Relaxed structures from a DFT study of Cu on Ga's site at the perfect screw dislocation in GaAs (F-43m)

They can include metastable forms and reference structures, such as a clean host or a free molecule. Learned potentials proposed many of the starting structures, and made any amorphous part.

The defect in the dipole's cell (As288CuGa287, charge -1, net moment 1 μB), relaxed in r2SCAN:
576
Lattice="21.2493 -19.6576 2.0034 20.655 19.6576 -2.0062 0 0 16.0337" pbc="T T T"
Ga 30.107 10.23 -0.967
Ga 13.841 6.89 -0.679
As 13.844 9.34 -0.748
As 27.776 9.464 -0.749
As 25.467 6.179 -0.559
Ga 16.157 10.177 -0.597
Ga 23.126 10.259 -0.564
As 16.155 12.63 -0.559
Ga 25.43 13.557 -0.589
As 18.513 6.12 -0.504
Ga 20.824 6.961 -0.485
As 20.812 9.417 -0.526
As 23.115 12.716 -0.502
Ga 18.461 13.472 -0.47
Ga 18.543 3.668 -0.361
As 18.437 15.925 -0.319
Ga 20.734 16.781 -0.291
Ga 40.716 0.394 0.036
As 20.658 19.231 -0.024
Ga 5.786 0.484 0.113
Ga 14.123 -2.956 0.379
Ga 30.006 0.528 0.353
As 5.687 2.924 0.384
Ga 35.97 3.597 0.442
Ga 28.003 -2.83 0.479
As 33.667 2.72 0.618
Ga 8.003 3.701 0.616
As 11.854 -3.883 0.693
As 8.01 6.166 0.727
As 30.403 -6.953 0.819
Ga 11.811 -6.299 0.774
Ga 31.287 6.947 0.913
As 10.338 9.408 0.973
As 31.291 9.408 0.988
As 9.46 -6.971 1.123
Ga 10.33 6.949 1.057
Ga 32.72 -6.156 1.172
As 28.942 6.245 1.222
Ga 12.669 10.182 1.208
As 12.728 2.785 1.327
Ga 28.956 3.818 1.298
Ga 26.617 10.278 1.298
As 32.605 -3.72 1.375
As 15.019 6.09 1.373
As 17.326 9.376 1.427
As 24.297 9.452 1.425
As 26.616 12.741 1.368
Ga 14.978 13.451 1.43
Ga 7.039 -2.767 1.53
Ga 15.033 3.633 1.518
As 21.994 6.152 1.527
Ga 17.335 6.921 1.476
Ga 24.306 6.995 1.453
Ga 19.638 10.216 1.478
As 19.626 12.67 1.53
Ga 21.934 13.513 1.527
As 4.738 -3.64 1.589
Ga 34.946 -2.966 1.62
As 26.664 2.902 1.58
As 10.711 -0.568 1.659
As 19.714 2.847 1.68
Ga 22.018 3.696 1.667
As 21.897 15.966 1.685
As 34.853 -0.513 1.94
Ga 12.946 0.37 1.915
Ga 26.615 0.432 1.896
As 17.505 -0.455 2.021
As 24.344 -0.401 1.978
Ga 2.279 0.439 2.008
Ga 19.799 0.4 1.967
Ga 37.179 0.352 2.025
As 6.955 -0.332 2.096
As 20.001 -16.811 2.299
Ga 22.304 -15.955 2.31
As 22.199 -3.694 2.279
Ga 17.572 -2.907 2.27
Ga 24.506 -2.844 2.313
As 22.283 -13.5 2.444
As 19.922 -6.991 2.437
Ga 22.234 -6.146 2.437
As 15.27 -3.754 2.401
As 37.156 2.799 2.398
Ga 4.533 3.736 2.405
Ga 17.621 -12.75 2.495
Ga 24.595 -12.657 2.514
As 17.618 -10.29 2.543
As 24.598 -10.198 2.54
Ga 19.932 -9.448 2.489
Ga 15.28 -6.208 2.538
As 29.333 -3.553 2.517
As 15.306 -13.592 2.597
As 26.925 -6.887 2.585
Ga 10.611 -2.914 2.612
Ga 26.913 -9.343 2.667
Ga 29.252 -6.015 2.737
As 9.175 3.015 2.718
Ga 12.965 -9.481 2.763
As 12.969 -7.03 2.774
Ga 32.475 3.626 2.758
As 32.477 6.096 2.845
Ga 30.069 0.586 2.967
Ga 30.112 10.245 3.044
Ga 9.074 0.61 3.066
As 11.524 6.112 3.13
As 33.921 -7.032 3.189
Ga 8.289 -6.101 3.191
Ga 11.524 3.645 3.225
As 30.129 3.005 3.261
Ga 13.843 6.921 3.333
Ga 27.784 7.004 3.281
As 13.834 9.38 3.264
As 27.784 9.462 3.274
As 8.314 -3.629 3.364
Cu 31.556 -2.921 3.368
Ga 16.154 10.191 3.413
Ga 23.123 10.251 3.445
Ga 25.426 13.548 3.412
As 18.507 6.11 3.503
As 25.469 6.185 3.451
Ga 20.819 6.954 3.521
As 20.81 9.41 3.481
As 16.146 12.645 3.45
As 23.113 12.707 3.503
Ga 18.454 13.482 3.542
As 36.217 -3.756 3.581
As 16.22 2.808 3.583
Ga 18.532 3.654 3.648
Ga 25.495 3.728 3.569
Ga 38.513 -2.911 3.7
Ga 3.541 -2.834 3.652
As 23.189 2.885 3.689
As 18.424 15.938 3.693
Ga 20.723 16.789 3.724
As 27.911 -0.326 3.876
As 38.447 -0.459 3.958
As 3.384 -0.394 3.994
As 20.964 -0.426 3.994
Ga 16.266 0.37 3.963
Ga 23.244 0.434 3.965
Ga 40.737 0.398 4.007
As 20.632 19.238 4
As 13.937 -0.483 4.066
Ga 33.82 0.314 4.092
Ga 5.651 0.442 4.077
As 23.48 -16.77 4.289
Ga 18.813 -16.009 4.335
As 18.74 -3.729 4.288
Ga 21.042 -2.876 4.256
Ga 18.763 -6.183 4.436
As 25.72 -3.633 4.368
Ga 14.078 -2.928 4.386
Ga 28.048 -2.769 4.379
As 31.621 -0.683 4.381
As 5.709 2.911 4.393
As 18.796 -13.55 4.477
As 25.765 -13.467 4.524
Ga 21.109 -12.701 4.457
As 21.106 -10.243 4.495
Ga 23.422 -9.397 4.527
As 16.454 -7.024 4.527
As 23.418 -6.94 4.464
Ga 25.736 -6.089 4.544
Ga 35.967 3.615 4.466
Ga 14.143 -12.768 4.648
Ga 16.456 -9.48 4.565
Ga 28.079 -12.638 4.691
As 14.145 -10.314 4.716
As 28.086 -10.185 4.693
As 11.744 -3.663 4.679
As 33.666 2.757 4.659
Ga 7.997 3.84 4.675
As 7.989 6.263 4.749
As 30.428 -6.922 4.811
Ga 11.759 -6.149 4.775
Ga 30.411 -9.379 4.914
Ga 31.284 6.933 4.914
As 10.34 9.43 4.976
As 31.288 9.397 4.99
As 9.451 -6.947 5.139
Ga 10.335 6.972 5.059
Ga 32.779 -6.212 5.171
As 32.84 -3.796 5.199
As 28.963 6.159 5.245
Ga 12.665 10.205 5.241
Ga 26.605 10.287 5.303
As 12.721 2.735 5.365
Ga 28.963 3.69 5.361
As 15.015 6.072 5.375
As 17.326 9.372 5.43
As 24.293 9.447 5.434
As 26.6 12.739 5.379
Ga 7.058 -2.809 5.503
Ga 15.03 3.608 5.534
As 21.989 6.153 5.535
Ga 17.331 6.914 5.483
Ga 24.3 6.989 5.463
Ga 19.639 10.214 5.484
As 19.631 12.672 5.533
Ga 14.983 13.448 5.456
Ga 21.941 13.517 5.532
As 4.745 -3.655 5.588
Ga 35.085 -2.969 5.626
As 26.645 2.92 5.592
Ga 9.039 0.559 5.672
As 19.713 2.847 5.685
Ga 22.018 3.699 5.67
As 21.91 15.974 5.687
As 35.137 -0.511 5.95
Ga 19.783 0.397 5.943
Ga 26.75 0.477 5.86
As 17.499 -0.464 5.967
As 6.831 -0.388 6.026
As 24.443 -0.382 5.984
Ga 37.369 0.374 6.029
Ga 12.851 0.329 6.13
Ga 2.271 0.438 6.053
As 20.004 -16.811 6.301
Ga 22.305 -15.96 6.312
As 22.221 -3.683 6.292
Ga 17.563 -2.912 6.264
Ga 24.533 -2.828 6.32
As 22.287 -13.504 6.449
As 19.931 -6.983 6.45
Ga 22.245 -6.138 6.446
As 15.262 -3.763 6.381
As 37.193 2.811 6.398
Ga 4.529 3.732 6.387
Ga 17.624 -12.741 6.506
Ga 24.598 -12.659 6.521
As 24.594 -10.205 6.546
Ga 19.937 -9.44 6.5
Ga 15.277 -6.217 6.532
As 15.311 -13.579 6.617
As 17.623 -10.282 6.556
As 26.912 -6.918 6.589
As 29.248 -3.635 6.552
As 9.169 2.873 6.649
Ga 12.96 -9.486 6.736
Ga 26.914 -9.374 6.668
As 12.959 -7.03 6.721
Ga 29.236 -6.089 6.749
Ga 10.608 -3.015 6.825
Ga 32.432 3.631 6.791
As 31.647 -0.568 6.934
As 32.459 6.099 6.859
Ga 30.107 10.23 7.049
Ga 31.602 -3.004 7.119
As 10.695 -0.589 7.081
As 11.508 6.108 7.129
As 33.913 -6.998 7.249
Ga 8.267 -6.108 7.212
Ga 11.479 3.646 7.198
Ga 13.84 6.894 7.334
Ga 27.775 7.016 7.257
As 13.843 9.348 7.261
As 27.776 9.464 7.267
As 8.27 -3.65 7.404
As 30.123 2.866 7.35
Ga 16.158 10.176 7.421
Ga 25.43 13.557 7.428
As 18.514 6.12 7.512
As 25.468 6.179 7.458
Ga 20.825 6.961 7.532
As 20.813 9.417 7.491
Ga 23.126 10.259 7.453
As 16.157 12.63 7.46
As 23.115 12.716 7.515
Ga 18.464 13.473 7.549
As 36.236 -3.761 7.631
As 16.244 2.813 7.598
Ga 25.488 3.722 7.605
Ga 38.522 -2.909 7.735
Ga 3.558 -2.826 7.654
As 23.18 2.884 7.695
Ga 18.544 3.668 7.655
As 18.445 15.927 7.706
Ga 20.74 16.782 7.731
Ga 33.803 0.322 7.873
Ga 23.233 0.432 7.938
As 38.448 -0.461 8.029
As 3.483 -0.382 8.007
As 20.935 -0.422 7.986
As 27.788 -0.39 7.967
Ga 16.429 0.377 7.967
Ga 40.726 0.4 8.049
As 20.66 19.231 7.993
As 14.187 -0.506 8.054
Ga 5.786 0.484 8.129
As 23.472 -16.768 8.301
Ga 18.833 -15.991 8.342
As 18.727 -3.723 8.291
Ga 21.032 -2.872 8.256
Ga 29.995 0.549 8.348
Ga 18.754 -6.178 8.442
As 25.711 -3.655 8.388
Ga 14.122 -2.956 8.395
As 5.687 2.924 8.4
As 18.809 -13.538 8.483
As 25.765 -13.47 8.535
Ga 21.118 -12.696 8.462
As 21.11 -10.242 8.502
Ga 23.424 -9.4 8.536
As 16.441 -7.017 8.536
As 23.417 -6.947 8.474
Ga 28.033 -2.814 8.458
Ga 35.976 3.606 8.458
Ga 16.446 -9.475 8.574
Ga 25.735 -6.108 8.555
As 33.672 2.733 8.634
Ga 8.002 3.699 8.633
Ga 14.128 -12.753 8.659
Ga 28.073 -12.624 8.736
As 14.125 -10.288 8.724
As 28.08 -10.176 8.72
As 11.852 -3.883 8.709
As 8.009 6.164 8.743
As 30.409 -6.936 8.834
Ga 11.811 -6.299 8.79
Ga 30.414 -9.398 8.934
Ga 31.288 6.95 8.929
As 10.336 9.404 8.989
As 31.291 9.41 9.004
As 9.46 -6.97 9.139
Ga 10.33 6.944 9.072
Ga 32.718 -6.135 9.205
As 28.941 6.251 9.242
Ga 12.669 10.174 9.22
As 32.7 -3.656 9.303
As 12.726 2.784 9.342
Ga 28.955 3.827 9.323
Ga 26.617 10.278 9.314
As 15.019 6.088 9.384
As 17.327 9.374 9.443
As 24.298 9.452 9.442
As 26.617 12.74 9.384
Ga 14.981 13.446 9.448
Ga 7.037 -2.768 9.548
Ga 15.032 3.632 9.533
As 21.994 6.152 9.544
Ga 17.334 6.919 9.492
Ga 24.306 6.995 9.47
Ga 19.639 10.214 9.495
As 19.627 12.669 9.548
Ga 21.934 13.513 9.545
As 4.737 -3.64 9.607
Ga 35.029 -2.931 9.614
As 26.665 2.902 9.6
As 10.71 -0.568 9.675
As 19.714 2.847 9.696
Ga 22.018 3.695 9.683
As 21.897 15.965 9.709
As 34.886 -0.485 9.94
Ga 12.945 0.37 9.931
Ga 26.611 0.43 9.919
As 17.504 -0.456 10.036
As 24.34 -0.399 9.997
Ga 2.28 0.438 10.025
Ga 19.799 0.4 9.983
Ga 37.209 0.368 10.034
As 6.953 -0.332 10.114
As 20.006 -16.807 10.314
Ga 22.307 -15.953 10.326
As 22.201 -3.693 10.294
Ga 17.572 -2.907 10.284
Ga 24.506 -2.841 10.328
As 15.27 -3.754 10.416
As 37.166 2.811 10.413
Ga 4.532 3.731 10.422
As 22.284 -13.499 10.46
Ga 17.624 -12.746 10.511
Ga 24.596 -12.66 10.53
Ga 19.933 -9.446 10.505
As 19.924 -6.99 10.453
Ga 22.235 -6.146 10.452
As 15.309 -13.586 10.614
As 17.62 -10.287 10.559
As 24.595 -10.202 10.557
As 26.914 -6.902 10.609
Ga 15.28 -6.208 10.553
As 29.269 -3.624 10.612
Ga 10.611 -2.914 10.629
Ga 26.91 -9.356 10.686
As 9.174 3.013 10.735
Ga 12.966 -9.48 10.779
As 12.969 -7.029 10.79
Ga 29.248 -6.092 10.783
Ga 32.476 3.631 10.771
Ga 30.026 0.601 10.938
As 32.476 6.099 10.862
Ga 9.073 0.608 11.083
As 11.523 6.107 11.146
Ga 30.112 10.245 11.061
As 33.921 -7.034 11.205
Ga 8.289 -6.101 11.208
Ga 11.523 3.642 11.241
As 30.128 3.008 11.285
Ga 13.844 6.913 11.347
Ga 27.783 7.007 11.301
As 13.835 9.37 11.275
As 27.784 9.464 11.292
As 8.314 -3.629 11.38
Ga 31.568 -2.917 11.376
Ga 16.153 10.186 11.429
Ga 25.427 13.547 11.429
As 18.506 6.108 11.52
As 25.468 6.184 11.469
Ga 20.818 6.953 11.538
As 20.81 9.409 11.497
Ga 23.123 10.25 11.462
As 16.145 12.641 11.467
As 23.114 12.706 11.52
As 36.217 -3.758 11.6
As 16.219 2.808 11.598
Ga 25.493 3.728 11.588
Ga 18.453 13.48 11.559
Ga 38.516 -2.911 11.724
Ga 3.54 -2.835 11.673
As 23.188 2.885 11.706
Ga 18.531 3.653 11.665
As 18.413 15.935 11.72
Ga 20.715 16.787 11.746
As 27.906 -0.338 11.903
As 38.45 -0.458 11.976
As 3.382 -0.395 12.013
As 20.962 -0.426 12.011
Ga 16.265 0.369 11.979
Ga 23.242 0.435 11.986
Ga 40.741 0.398 12.026
As 20.628 19.236 12.021
As 13.936 -0.483 12.082
Ga 5.649 0.439 12.095
Ga 33.889 0.356 12.093
As 23.479 -16.771 12.306
As 18.736 -3.729 12.302
Ga 21.037 -2.876 12.269
Ga 18.821 -16.003 12.35
As 25.693 -3.64 12.394
Ga 14.079 -2.928 12.402
As 31.655 -0.579 12.354
As 5.707 2.907 12.411
As 18.799 -13.545 12.493
As 25.761 -13.473 12.541
Ga 21.111 -12.7 12.473
As 21.105 -10.243 12.511
Ga 23.42 -9.4 12.544
As 16.453 -7.024 12.543
As 23.411 -6.943 12.482
Ga 18.762 -6.183 12.451
Ga 28.002 -2.778 12.46
Ga 35.978 3.625 12.482
Ga 16.456 -9.479 12.581
Ga 25.728 -6.098 12.569
Ga 14.143 -12.766 12.664
Ga 28.075 -12.651 12.709
As 14.145 -10.313 12.732
As 28.076 -10.201 12.713
As 11.744 -3.663 12.695
As 33.676 2.777 12.674
Ga 7.995 3.834 12.693
Ga 11.759 -6.149 12.791
As 7.986 6.255 12.768
Ga 30.404 -9.42 12.942
As 30.411 -6.968 12.853
Ga 31.282 6.933 12.932
As 10.338 9.41 13.001
As 31.288 9.397 13.007
Ga 10.333 6.956 13.079
As 9.451 -6.947 13.156
Ga 32.766 -6.302 13.205
As 32.794 -3.89 13.303
As 28.961 6.159 13.264
Ga 12.668 10.172 13.26
Ga 26.605 10.287 13.32
As 12.72 2.734 13.382
Ga 28.961 3.69 13.385
As 15.014 6.07 13.393
As 17.325 9.371 13.446
As 26.601 12.74 13.396
Ga 7.06 -2.81 13.521
Ga 17.33 6.913 13.5
Ga 24.299 6.989 13.48
As 24.293 9.447 13.451
Ga 19.639 10.213 13.5
As 19.631 12.67 13.55
Ga 14.976 13.441 13.47
Ga 21.941 13.516 13.548
As 4.746 -3.656 13.606
Ga 35.062 -2.969 13.624
As 26.643 2.918 13.61
Ga 15.03 3.607 13.55
As 21.988 6.153 13.552
Ga 9.039 0.557 13.69
As 19.712 2.847 13.701
Ga 22.016 3.699 13.687
As 21.91 15.972 13.703
Ga 26.752 0.476 13.893
As 17.498 -0.463 13.984
As 35.129 -0.517 13.97
As 6.831 -0.389 14.044
As 24.44 -0.382 14.002
Ga 19.781 0.397 13.96
Ga 37.369 0.366 14.047
Ga 12.851 0.329 14.146
Ga 2.268 0.436 14.072
As 20.004 -16.812 14.318
Ga 22.305 -15.962 14.329
As 22.204 -3.685 14.308
Ga 17.562 -2.911 14.28
Ga 24.507 -2.827 14.343
As 15.262 -3.763 14.398
As 37.19 2.804 14.415
Ga 4.526 3.729 14.405
As 22.285 -13.507 14.467
Ga 17.627 -12.738 14.523
Ga 24.595 -12.663 14.539
Ga 19.936 -9.441 14.517
As 19.927 -6.984 14.467
Ga 15.277 -6.217 14.549
Ga 22.239 -6.14 14.464
As 15.314 -13.573 14.634
As 17.622 -10.281 14.573
As 24.588 -10.21 14.564
As 26.899 -6.929 14.611
As 29.216 -3.65 14.593
Ga 26.907 -9.384 14.688
As 12.959 -7.03 14.738
As 9.17 2.871 14.667
Ga 12.96 -9.486 14.753
Ga 29.221 -6.106 14.783
Ga 10.61 -3.015 14.843
Ga 32.428 3.629 14.816
As 32.458 6.097 14.876
As 31.644 -0.627 14.956
As 10.696 -0.59 15.098
Ga 8.268 -6.109 15.229
Ga 31.566 -3.064 15.227
Ga 11.48 3.643 15.218
As 11.508 6.104 15.151
As 33.918 -7.043 15.268
Ga 27.775 7.016 15.275
As 8.272 -3.651 15.421
As 30.124 2.845 15.362
As 16.243 2.814 15.616
Ga 25.486 3.723 15.622
As 36.181 -3.769 15.651
Ga 3.558 -2.826 15.671
As 23.178 2.884 15.712
Ga 38.484 -2.916 15.755
Ga 33.789 0.3 15.903
As 3.483 -0.382 16.024
As 20.934 -0.422 16.004
As 27.792 -0.401 15.984
Ga 16.429 0.378 15.984
Ga 23.232 0.431 15.957
As 14.187 -0.505 16.071
As 38.433 -0.468 16.053
As 23.469 -16.77 16.319
As 18.723 -3.723 16.31
Ga 21.026 -2.872 16.276
Ga 18.831 -15.995 16.36
As 25.685 -3.658 16.394
As 18.806 -13.542 16.501
Ga 21.115 -12.7 16.48
As 21.107 -10.245 16.52
As 23.409 -6.95 16.491
Ga 18.752 -6.179 16.46
As 25.761 -13.474 16.553
Ga 16.445 -9.476 16.592
Ga 23.42 -9.403 16.554
As 16.44 -7.018 16.553
Ga 25.724 -6.107 16.575
Ga 14.128 -12.754 16.678
As 14.124 -10.289 16.741
As 28.074 -10.184 16.738
Ga 28.068 -12.63 16.754
Ga 30.405 -9.407 16.953
